{"formula": "Mg2GeTe4", "sg": "Pnma", "xc": "r²SCAN+rVV10", "band centre from the valence band top (filled shells, Te 5p) [eV]": -2.07}
{"formula": "EuPaO4", "sg": "R-3m", "xc": "r2SCAN", "site moments (Eu) [μB]": 6.01}
{"formula": "RbHf2Br9", "sg": "P2/c", "xc": "r²SCAN+rVV10", "electron effective mass [m_e]": 3.00}
{"formula": "AgCu(SO4)2", "sg": "R-3", "xc": "r2SCAN", "hole mass (in the ab plane) [m_e]": 4.7, "hole mass (along c) [m_e]": 3.6}
{"formula": "C (carbon)", "sg": "Fd-3m", "xc": "r2SCAN", "nearest neighbours (C–C) [Å]": 1.54}
{"formula": "SrMg2Al9", "sg": "R-3m", "xc": "r2SCAN", "mean Bader charge (Sr) [e]": 1.25, "mean Bader charge (Mg) [e]": 1.52, "mean Bader charge (Al) [e]": -0.48}
{"formula": "TiNiIrGa", "sg": "I-4m2", "xc": "r2SCAN", "reflectance (450 nm) [%]": 52, "reflectance (550 nm) [%]": 55, "reflectance (633 nm) [%]": 54, "reflectance (650 nm) [%]": 55}
{"formula": "RbNiAsCl6", "sg": "P312", "xc": "r²SCAN+U+rVV10", "magnetisation [T]": 0.092}
{"formula": "AuZn13", "sg": "C2/m", "xc": "r2SCAN", "formation energy [eV/atom]": 0.0}
{"formula": "Sr2Cu4BiAs3", "sg": "P-4m2", "xc": "r2SCAN", "unscreened plasma energy of free electrons [eV]": 4.39, "least unscreened plasma energy over polarisations [eV]": 1.49, "lowest plasmon [eV]": 13.83, "sunlight absorbed by an opaque piece [%]": 49, "daylight through a 10 nm film [%]": 40, "width of hyperbolic range [eV]": 0.73}
{"formula": "ordered Sr1.5Ca0.5NiWO6", "sg": "P1", "xc": "HSE06", "sizes of the largest moments within atomic spheres (Ni) [μB]": 1.73}
{"formula": "La6PtSe3S2", "sg": "C2/m", "xc": "r²SCAN+rVV10", "colour CIELAB (L*)": 51, "colour CIELAB (a*)": 25, "colour CIELAB (b*)": 4, "colour CIELAB (C*)": 25}
{"formula": "Li3FeV(PO4)2F2", "sg": "P-1", "xc": "r²SCAN+U", "magnetic moment [μB/atom]": 0.0}
{"formula": "Hf2ZrAl", "sg": "P4/mmm", "xc": "r2SCAN", "states at Fermi level with spin-orbit coupling [per eV per atom]": 0.83, "cohesive energy with spin-orbit coupling [eV/atom]": 5.57}
{"formula": "C2H10MgN8O4", "sg": "P2_1/c", "xc": "HSE06", "theoretical least direct gap [eV]": 6.71, "theoretical band gap with spin-orbit coupling [eV]": 6.70}
{"formula": "half-Heusler YNiBi", "sg": "F-43m", "xc": "r²SCAN shifted to the HSE06 gap + spin-orbit coupling", "refractive index at long wavelengths": 4.24, "electronic permittivity": 17.9, "refractive index at 589 nm": 4.62, "onset of direct absorption at 1 per μm [eV]": 1.07, "theoretical onset above band gap [eV]": 0.85, "onset of direct absorption at 10 per μm [eV]": 1.32}
{"formula": "HfNiSi3", "sg": "Cmmm", "xc": "r2SCAN", "mean Bader charge (Hf) [e]": 1.66, "mean Bader charge (Ni) [e]": -1.42, "mean Bader charge (Si) [e]": -0.08}
{"formula": "Y4FeZn", "sg": "C2/c", "xc": "r2SCAN", "mean Bader basin volume (Y) [Å³]": 22.4, "mean Bader basin volume (Fe) [Å³]": 29.6, "mean Bader basin volume (Zn) [Å³]": 37.8}
{"formula": "Pd8Zn2As", "sg": "Immm", "xc": "r2SCAN", "volume [Å³/atom]": 15}
{"formula": "Na2CaGe", "sg": "Pmmn", "xc": "r²SCAN shifted to the HSE06 gap", "theoretical onset above band gap [eV]": 0.35, "onset of direct absorption at 10 per μm [eV]": 1.11, "direct absorption at 589 nm [per μm]": 57, "efficiency of an ideal solar cell 0.5 μm thick by direct absorption [%]": 0.4}
{"formula": "Ba6Re2ON6", "sg": "R-3", "xc": "r2SCAN", "bulk modulus [GPa]": 58}
{"formula": "Hf6TiIn", "sg": "P4/mmm", "xc": "r2SCAN", "field gradient Vzz (Ti) [×10²¹ V/m²]": -3.34, "field gradient's asymmetry (Ti)": 0.00, "quadrupole coupling size (Ti) [MHz]": 20.0, "highest NQR line (Ti) [MHz]": 4.28, "field gradient Vzz (In) [×10²¹ V/m²]": 4.56, "field gradient's asymmetry (In)": 0.00}
{"formula": "NbNi12Zn3", "sg": "P4/mmm", "xc": "r2SCAN", "formation energy [eV/atom]": -0.2}
{"formula": "MnSbO4", "sg": "Pbcn", "xc": "r²SCAN+U", "nearest neighbours (Mn–O) [Å]": 1.91, "nearest neighbours (Sb–O) [Å]": 1.96}
{"formula": "Ba6OSe3S2", "sg": "C2/m", "xc": "r²SCAN+rVV10", "elastic constant (C44) [GPa]": 29.8, "elastic constant (C55) [GPa]": 22.1, "elastic constant (C66) [GPa]": 19.7, "elastic constant (C15) [GPa]": 9.3, "elastic constant (C25) [GPa]": -3.8, "elastic constant (C35) [GPa]": -4.6}
{"formula": "Tl8S3I2", "sg": "C2/m", "xc": "r²SCAN+rVV10", "band centre from the valence band top (filled shells, I 5p) [eV]": -2.33}
{"formula": "La2RhGa5", "sg": "Cmcm", "xc": "r2SCAN", "reflectance (450 nm) [%]": 56, "reflectance (550 nm) [%]": 55, "reflectance (633 nm) [%]": 59, "reflectance (650 nm) [%]": 60}
{"formula": "Rb2SeOF4", "sg": "Cmcm", "xc": "r2SCAN", "mean Bader charge (Rb) [e]": 0.92, "mean Bader charge (Se) [e]": 2.21, "mean Bader charge (O) [e]": -1.10, "mean Bader charge (F) [e]": -0.73}
{"formula": "Pt6CuZn10", "sg": "P-31m", "xc": "r2SCAN", "permittivity at 633 nm (ε1)": -14, "permittivity at 633 nm (ε2)": 9.8}
{"formula": "BiSc6S4", "sg": "Cmcm", "xc": "r2SCAN", "reflectance (450 nm) [%]": 30, "reflectance (550 nm) [%]": 50, "reflectance (633 nm) [%]": 58, "reflectance (650 nm) [%]": 60}
{"formula": "Ta3FeAl2C", "sg": "Fd-3m", "xc": "r2SCAN", "remark": "metallic, and in good metals electrons carry most of the heat", "bulk over shear modulus": 1.31, "longitudinal sound speed [km/s]": 6.08, "transverse sound speed [km/s]": 3.74, "mean sound speed [km/s]": 4.13, "Debye temperature [K]": 512, "minimum lattice thermal conductivity [W/(m K)]": 1.3}
{"formula": "ZnSeO4 (zinc selenate)", "sg": "Cmcm", "xc": "r2SCAN", "bulk over shear modulus": 1.85, "longitudinal sound speed [km/s]": 5.05, "transverse sound speed [km/s]": 2.83, "mean sound speed [km/s]": 3.15, "Debye temperature [K]": 408, "minimum lattice thermal conductivity [W/(m K)]": 1.1}